DFT results

## Tb3YN2 [P63/mmc]
r2SCAN meta-GGA results
ρ: 7.80 g/cm³
energy above the lowest-energy combination of other phases: 39 meV/atom
Fermi-level density of states: 0.34 per eV per atom

## Zr5Te3I [Cm]
r2SCAN meta-GGA results
calculated energy band gap: 0.00 eV

## ordered Mg₀.₁₂₅Cd₀.₈₇₅Te₂ [P-1]
r2SCAN meta-GGA results
ρ: 6.34 g/cm³
energy above the lowest-energy combination of other phases: 58 meV/atom
atomisation energy per atom: 2.26 eV per atom

## LiTaSe₂ [R3m]
r²SCAN+rVV10 results
ΔH_f: -1.14 eV per atom

## Li₄H₂Te₃ [P-3m1]
r²SCAN+D4 results
calculated direct band gap: 2.61 eV

## AgZn2AlSe4 [I-42m], (101) surface
r2SCAN meta-GGA results
specific surface energy: 0.45 J/m^2

## HgBe₃Te₄ [I-42m], (102) facet
r²SCAN+rVV10 results
ionisation energy: 5.50 eV

## SrFe₂O₄ [Pca2₁]
r2SCAN meta-GGA results
total magnetic moment per atom: 0.00 Bohr magnetons per atom

## AlHO [Cmmm]
r2SCAN meta-GGA results
total magnetic moment per atom: 0.00 Bohr magnetons per atom

## Ag₂CdSiTe₄ [I-42m], temperature: 300
Boltzmann equation in PET-MAD, on a structure that the potential relaxed and DFT didn't results
coherence fraction κ_C/κ_L at 300 K (MLIP, BTE): 6.25 %
proportion of heat-carrying phonon scattering due to 4-phonon interactions at 300 K (Peierls-Boltzmann equation, machine-learning force field): 21.8 %
MLIP-BTE mean free path Λ_50 at 50% thermal conductivity accumulation at 300 K: 69.1 nm
MLIP lattice thermal conductivity in the a direction at 300 K from the phonon BTE: 1.40 W/(m K)
bb component of the lattice thermal conductivity tensor at 300 K (BTE with MLIP force constants): 1.40 W/(m K)
c-axis κ_lat at 300 K from Boltzmann transport with a machine-learned force field: 1.31 W/(m K)

## In₅Ta₅O₄(CN₂)F₂₀ [Pm], nonmagnetic calculation
HSE06 hybrid DFT results
calculated energy band gap: 4.24 eV

## CuHg2GaTe4 [I-42m]
HSE06 hybrid DFT results
atomic volume: 31.3 A^3/atom

## Mg2BeTa6O11 [P3m1], temperature: 300
Boltzmann equation in PET-MAD, on a structure that the potential relaxed and DFT didn't results
coherence fraction κ_C/κ_L at 300 K (MLIP, BTE): 3.47 %
proportion of heat-carrying phonon scattering due to 4-phonon interactions at 300 K (Peierls-Boltzmann equation, machine-learning force field): 2.2 %
MLIP-BTE mean free path Λ_50 at 50% thermal conductivity accumulation at 300 K: 34.3 nm
MLIP lattice thermal conductivity in the a direction at 300 K from the phonon BTE: 6.03 W/(m K)
bb component of the lattice thermal conductivity tensor at 300 K (BTE with MLIP force constants): 6.03 W/(m K)
c-axis κ_lat at 300 K from Boltzmann transport with a machine-learned force field: 4.82 W/(m K)

## SnGe3O8 [Immm]
r2SCAN meta-GGA results
electron DOS mass: 0.25 m_e
m*_DOS,h: 1.43 m_e
closest approach in energy of the next band to the lowest conduction band in the vicinity of the CBM: 3.05 eV
minimum directional electron effective mass: 0.22 m_e
electron effective mass in the heaviest direction: 0.28 m_e
splitting between the spin-up and spin-down conduction band minima: 0.00 eV

## Tb₅Fe₁₂As₇ [P4/mmm]
r2SCAN meta-GGA results
atomic volume: 17.8 A^3/atom

## LaFe₆Pd₂TlSb₂₄ [R-3]
r2SCAN meta-GGA results
r2SCAN electronic dielectric constant: 32.21

## ScNbO₄ [I4₁md]
r2SCAN meta-GGA results
electronic contribution to the dielectric constant: 5.20
frequency of the lowest-lying optic mode at the zone centre: 85 cm-1
maximum zone-center phonon frequency with LO-TO splitting: 835 cm-1
average polar-mode frequency ⟨ω⟩: 103 cm-1

## Cu7S3Cl4 [R3]
r2SCAN meta-GGA results
plasma energy (minimum over polarisation directions): 1.78 eV
median-to-maximum ratio of the plasma frequencies along the three principal axes: 0.70
flat-surface absorptance averaged over the solar spectrum: 66 %
daylight transmittance at a film thickness of 200 nm: 8 %
localized surface plasmon resonance quality factor −ε_1/ε_2 at 555 nm: 0.00
reflectivity R(λ = 555 nm): 10 %

## SrTc2Ge2 [Imma]
r2SCAN meta-GGA results
ρ: 7.18 g/cm³
energy above the lowest-energy combination of other phases: 9 meV/atom
atomisation energy per atom: 4.79 eV per atom
Fermi-level density of states: 0.44 per eV per atom

## Cs₂PbSi [I-42d]
DD-r²SCANH with spin-orbit coupling results
calculated energy band gap: 1.39 eV

## CsMn₂FeO₆ [C2/m]
r²SCAN+U results
ρ: 4.17 g/cm³
energy above the lowest-energy combination of other phases: -40 meV/atom

## Y₂Sc₂Te₃Se₂S₂ [P-1], temperature: 600, bands: hse06, carriers: holes, doping: 19
AMSET without the carriers' screening of phonons (r²SCAN's bands fitted to HSE06's, with spin-orbit coupling) results
fraction of hole scattering due to polar phonons in the pure crystal at 600 K: 65 %
polar optical phonon scattering rate of holes in the pure crystal at 600 K: 81.0 per ps
p-type conductivity at p = 10¹⁹ cm⁻³ and 600 K (AMSET): 180 S/cm
AMSET thermopower at 600 K for 10¹⁹ cm⁻³ hole doping: 348 uV/K

## TiNbO₃N [P2₁]
r²SCAN with the gap of HSE06, with independent particles results
film extinction coefficient at 532 nm: 0.00
optical constant n of the film at a wavelength of 532 nm: 2.87

## Hf₂Co₂SnSb [P-4m2]
r2SCAN meta-GGA results
incompressibility: 142 GPa